Calculations on trigonal MgCdSe₂ [P3m1] with PBE0@PBE yield a calculated smallest direct gap of 2.938 eV.

With DFT-HSE06, we obtain for cubic PTO (optimization started from an orthorhombic Pmmm cell) a calculated smallest direct gap of 2.736 eV.

Calculations on CuAu-I ordered InGaAs₂ with HSEsol yield a calculated smallest direct gap of 0.607 eV. In experiments on Ga0.5In0.5As (alloy, F-43m), the band gap is 0.75 eV.

With PBE0@PBE, we obtain for SrPbAsBr [Pmm2] (on the lattice of SrPbAsI) a calculated smallest direct gap of 2.329 eV.

With PBE0, we obtain for cubic GeTiO₄ [F4̄3m] (in the unit cell of GeSiO₄) a calculated smallest direct gap of 7.755 eV.

Calculations on monoclinic HfZrCl₈ [P2] (biaxial ε∥ = -1%, (100) plane) with HSE06@PBE yield a calculated smallest direct gap of 5.205 eV.

Calculations on HfZrO4 [P-4m2] (+2% uniaxial strain along [100], other dimensions held) with DFT-r2SCAN yield a calculated smallest direct gap of 4.754 eV.

With HSE03, we obtain for Rb2KBiF6 [Fm-3m] a calculated smallest direct gap of 5.971 eV.